First-principles data

At the DFT-r2SCAN level, an O vacancy with added S near the interface of amorphous SiO2 on amorphous InGaZnO4 (model 2) (3.2 Å into the amorphous InGaZnO4 from interface 1) (remark: one site in one model; shallow levels aren't counted) shows a most stable charge state over the full EF range of the a-InGaZnO4 bandgap of 0.00 e.